Computed values

crystal & symmetry & case & method & remark & WF [eV] \\
\hline
Ni3Ir & R-3m & (11-20) slab, 5.2 Å film & DFT-PBE & - & 4.77 \\
Mo2WTa2 & Fmmm & (010) slab, 6.9 Å film & DFT-PBEsol & - & 4.84 \\
Sn2CuPt & Pnnm & (010) slab, 7.0 Å film & DFT (LDA) & - & 4.38 \\
HfTiCrN3 & Imm2 & (010) slab, 6.5 Å film & DFT-r2SCAN & - & 2.93 \\
PdSe & P63/mmc & (10-10) slab, 9.9 Å film & DFT (LDA) & - & 5.45 \\
WTi3Te6S2 & - & sheet & DFT-PBEsol & doubtful & 5.00 \\
Ru4CoNiAl6 & Cmmm & (010) surface, 6.2 Å film & DFT-PBEsol & - & 4.90 \\
ReMoS4 & - & sheet, under +1.6% of biaxial strain in its plane & DFT-PBE & - & 4.39 \\
TiSi & Cmmm & (100) surface, 9.0 Å film & DFT-PBEsol & - & 3.92 \\
WC-type MoP & - & (11-20) slab, 8.0 Å film & DFT-PBE & - & 4.42 \\
TiHfSi2 & P21/m & (010) slab, 7.4 Å film & DFT-PBE & - & 3.78 \\
TiSe2 & - & bismuth-on-titanium substitution (BiTi) in a sheet, 14.3% Bi & DFT-PBE & - & 5.49 \\
ZrRuP & Pnma & (010) surface, 7.7 Å film & DFT-r2SCAN & - & 4.07 \\
GaMn3 & P63/mmc & (0001) slab, 4.0 Å film & DFT (LDA) & - & 5.17 \\
AlGaO3 & R3m & sheet, 2 layers & DFT (LDA) & doubtful & 8.71 \\
Ta2ZrC3 & Immm & (001) slab, 4.8 Å film & DFT-r2SCAN & - & 4.26 \\